DFT results

monoclinic CoAsP (space group P21/c) / HSE / calculated band gap 0.72 eV
rhombohedral Ca7SeBr12 (space group R-3) / HSE / calculated band gap 5.36 eV
rhombohedral Al2NiS4 (space group R-3m) / HSE / calculated band gap 2.17 eV
Ag2HgGeSe4 (space group I-42m) / HSE / calculated band gap 0.51 eV
monoclinic CrScK2Se4 (space group P2/m) / HSE / calculated band gap 1.77 eV
K3(B12H12)Br (space group R-3m) / HSE / calculated band gap 6.18 eV
BaGeSe3 (space group P21/c) / HSE / calculated band gap 2.50 eV
tetragonal Ni2MgLa2 (space group P4/mbm) / r²SCAN / calculated band gap 0.00 eV